C<sub>24</sub>H<sub>14</sub> [P2<sub>1</sub>/c]; r²SCAN+rVV10 shifted to the HSE06 gap; index of refraction at 589 nm: 1.55
Ca<sub>6</sub>MgRh<sub>2</sub> [Immm]; r²SCAN; shortest Rh–Rh bond length: 2.76 angstrom; minimum calcium–rhodium bond distance d<sub>min</sub>: 2.78 angstrom; minimum magnesium–rhodium bond distance d<sub>min</sub>: 2.78 angstrom; minimum calcium–magnesium bond distance d<sub>min</sub>: 3.36 angstrom